Crystal	Space group	Case	experiment	Functional	Remark	Result
MgAl2O4 spinel	Fd-3m	temperature: 300	thermal conductivity = 15 W/(m K) (ceramic)	Boltzmann equation in the hybrid HSE06	-	average lattice thermal conductivity at 300 K from the Boltzmann transport equation (HSE06) 36.16 W/(m·K); lattice contribution to the thermal conductivity at 300 K, minimized over direction (Boltzmann equation, HSE06 hybrid functional) 36.16 W/(m·K); max-to-min anisotropy ratio of the phonon thermal conductivity at 300 K from HSE06 BTE calculations 1.00; mean frequency-normalised phonon linewidth at 300 K from HSE06 Boltzmann transport 0.79 %; κC/(κP + κC) at 300 K (phonon BTE, HSE06) 3.45 %
zinc titanium nitride	Pna21	element: Zn	-	r2SCAN, harmonic	-	r2SCAN-calculated lowest optical vibrational frequency at Γ (minus sign for imaginary modes) 124 cm-1; maximum Γ-point phonon frequency ω_max (r²SCAN, no non-analytic term correction) 770 cm-1; lowest cell-doubling phonon frequency (r2SCAN, negative if imaginary) 87 cm-1; wavenumber of the largest imaginary mode at the r²SCAN level (written as negative, 0 if absent) 0 cm-1; ω_max (r2SCAN) 821 cm-1; mode-averaged phonon frequency ω_avg from the r2SCAN meta-GGA 389 cm-1
wurtzite BeSe	P63mc	temperature: 300	-	Boltzmann equation in r2SCAN	-	Tr(κL)/3 (r2SCAN, T = 300 K) 81.2 W/(m·K); minimum over directions of the lattice thermal conductivity κl at 300 K from r2SCAN Boltzmann transport 80.42 W/(m·K); κph anisotropy ratio (max/min, 300 K, r2SCAN-BTE) 1.01; mean relative phonon linewidth at 300 K (BTE, r2SCAN) 0.21 %; r2SCAN BTE coherent share of κ_lat at 300 K 0.03 %
ScTiAu4	P4/mmm	-	-	DFT (r2SCAN)	the magnetic order is undecided	magnetic moment per atom 0.00 μB per atom
Al1 Mn1 Si1	I4mm	-	-	DD-RSH-CAM	-	theoretical energy gap 2.39 eV
Cd1 Cs1 Pr1 S3	Cmcm	-	-	DFT (r2SCAN)	4f levels left out	theoretical energy gap 3.02 eV
(111) Ag4 P1 S6 Sb1 surface	Cm	-	-	DFT (r2SCAN)	-	γ_surf 0.21 J m⁻²
Nb5TcNi2B6	Amm2	(100) surface, no spin	-	DFT (r2SCAN)	-	γ_surf 3.11 J m⁻²
B1 Ir3 Sc1	P63/mmc	-	-	DFT (r2SCAN)	-	modulus of rigidity 99 GPa; Young's modulus (Y) 263 GPa
Ta3GaAl	Cmmm	spin-orbit: if heavy	-	the Boltzmann equation for a metal (r2SCAN, scaled by Ziman's formula, with PBEsol's spin-orbit correction)	-	ρph(77 K) from Ziman's formula (r2SCAN, with any SOC correction) 3.09 μΩ-cm
F6 Mn1 V2	C2/m	-	-	r2SCAN+U	-	modulus of rigidity 21 GPa; Young's modulus (Y) 56 GPa
Cu4AlS5	I-4	(120) surface	-	DFT (r2SCAN)	-	γ_surf 0.60 J m⁻²
K2 O1 Rb4	I4/mmm	-	-	DFT (r2SCAN)	-	magnetic moment per atom 0.00 μB per atom
GdNbO3	Pca21	-	-	DFT (r2SCAN)	-	largest atom-resolved magnetic moment 6.83 μ_B; saturation magnetic polarisation Js 0.00 T; energy by which FM order is favored over the best competing order -4 meV per magnetic atom
Be5 S1 Te4	I-4	-	-	r2SCAN+rVV10	-	modulus of rigidity 47 GPa; Young's modulus (Y) 115 GPa
Bi1 Br1 Cd1 O2	Pnma	-	-	Meep, on r2SCAN with the gap of HSE06	-	ER of the wire-grid polarizer (WGP) at 193 nm 34.8 dB; transmittance of the wire-grid polariser at a wavelength of 193 nm 25 %